Simulation summary

With rSCAN, we obtain for PbMg2S2Se (Cmc21) (remark: doubtful: it includes the strain energy of another functional's geometry) a formation energy of -1.24 eV per atom.

Calculations on ScInAlN3 (P3m1) with DFT-LDA yield a formation energy of -1.24 eV per atom.

Calculations on HgTe (P4_2/mnm) with MACE-MPA-0 (machine-learned potential) yield a formation energy of -0.15 eV per atom. In the lab, HgTe (F-43m) shows a formation enthalpy of -33.9 kJ/mol (298 K).

Calculations on LaZn2GaGe (Imm2) with PBEsol+D3(BJ) yield a formation energy of -0.53 eV per atom.

With SevenNet-0 (machine-learned potential), we obtain for ordered GeS0.25Se0.75 (Pmmm) a formation energy of -0.18 eV per atom.

Calculations on HgTlF6 (P-1) with PET-MAD-S 1.6 (machine-learned potential) (remark: doubtful: it includes the strain energy of another functional's geometry) yield a formation energy of -1.59 eV per atom.

Calculations on LaAgCuAl3 (P-6m2) with LAK (remark: doubtful: it includes the strain energy of another functional's geometry) yield a formation energy of -0.40 eV per atom.

With SevenNet-0 (machine-learned potential), we obtain for Hf5Mo (Cmmm) a formation energy of 0.00 eV per atom.

With HSE, we obtain for PdInSn (Cmmm) a formation energy of -0.46 eV per atom.

With BLYP, we obtain for ordered Mg0.2Cd0.2Hg0.6S (R3m) a formation energy of -0.62 eV per atom.

Calculations on BaGa6 (P4/mmm) with GGA-PBEsol yield a formation energy of -0.28 eV per atom.

Calculations on PbCd3SeS3 (Cm) with LAK (remark: doubtful: it includes the strain energy of another functional's geometry) yield a formation energy of -0.80 eV per atom.

Calculations on CuMn2As2O8 (P-1) with r2SCAN+rVV10 (remark: doubtful: it includes the strain energy of another functional's geometry) yield a formation energy of -1.55 eV per atom.

With AM05, we obtain for SrRuZn (P-6m2) a formation energy of 0.36 eV per atom.

Calculations on ordered In0.5Ga0.5P0.25As0.75 (R3m) with GGA-PBEsol yield a formation energy of -0.22 eV per atom.

With WC, we obtain for HfS2 (Pbcn) (remark: doubtful: it includes the strain energy of another functional's geometry) a formation energy of -1.50 eV per atom.